Calculated properties

crystal & symmetry & case & functional & remark & E_f [eV atom⁻¹] \\
\hline
C24H14N2O2Se2 & P2_1/c & - & PBEsol & doubtful: it includes the strain energy of another functional's geometry & -0.02 \\
SnPd2Te3Se3 & P3m1 & - & r2SCAN & - & -0.28 \\
CsSrBiBr6 & P-31c & - & PBEsol & - & -1.60 \\
Zn3SnHg2S6 & P1 & - & r²SCAN+SOC & doubtful: it includes the strain energy of another functional's geometry & -0.57 \\
Y3ZnGa2 & I4/mmm & I4/mmm-type order, 67% pairs of dissimilar atoms & LDA & doubtful: it includes the strain energy of another functional's geometry & -0.57 \\
HfTi3Al8 & Cm & - & r2SCAN & - & -0.47 \\
PbGe10C3 & Imm2 & - & PBEsol & - & 0.67 \\
UNi2P2 & P4/nmm & - & r2SCAN & - & -0.89 \\
Fe5PtPdNi & Immm & - & GAM & doubtful: it includes the strain energy of another functional's geometry & -0.02 \\
AgLiWO4 & C2 & ordered C2 structure & PBEsol & - & -1.47 \\
BiInS3 & R3m & - & r²SCAN+D4 & - & -0.62 \\
Rh2NiAg3 & C2/m & - & r²SCAN+rVV10 & - & 0.27 \\
VCo4Ga3 & Cmmm & Cmmm-type order, 42% pairs of dissimilar atoms & PBEsol & - & -0.33 \\
Mg3Cd5S8 & R3m & - & MACE-MPA-0 (machine-learned potential) & - & -0.93 \\
K2Ti2O5 & C2/m & - & r2SCAN & - & -2.95 \\
SrAgO2 & P4/mmm & - & r2SCAN & - & -1.70 \\
Pb3ZrHf2O9 & Cm & - & LAK & doubtful: it includes the strain energy of another functional's geometry & -2.92 \\
WGaP & C2 & - & r2SCAN & - & 0.00 \\
Zr2Pt3Pd3 & Pmmm & - & SevenNet-l3i5 (machine-learned potential) & - & -0.92 \\
Co6NbSi4 & P-6m2 & - & BEEF-vdW & doubtful: it includes the strain energy of another functional's geometry & -0.46 \\
Ba4AsI5 & Immm & - & PBEsol & - & -1.81 \\
PuRu3C & Pm-3m & - & PET-OMat-S (machine-learned potential) & - & -0.07 \\
ScB3N4 & Amm2 & - & r2SCAN & - & -0.89 \\
Ga5N2PBi2 & R3m & - & r2SCAN & - & -0.05 \\
Ba3ZnO4 & Amm2 & - & LDA & doubtful: it includes the strain energy of another functional's geometry & -2.29 \\
Ca3In2O6 & I4/mmm & - & r²SCAN+rVV10 & doubtful: it includes the strain energy of another functional's geometry & -2.45 \\
BaTa7O9 & P4/mmm & - & MACE-MPA-0 (machine-learned potential) & - & -2.35 \\
Cu2ZnGeTe4 & Ama2 & - & LDA & doubtful: it includes the strain energy of another functional's geometry & -0.08 \\
MnPd3Ni12 & P4/mmm & - & HSE06 & doubtful: it includes the strain energy of another functional's geometry & -0.13 \\
Y5S7 & C2/m & - & PBEsol & - & -2.18 \\
Mn4Pt5 & I4/mmm & - & PBEsol & not the ground state & -0.19 \\
LaSc2O4 & Cmcm & - & PBEsol & - & -3.42 \\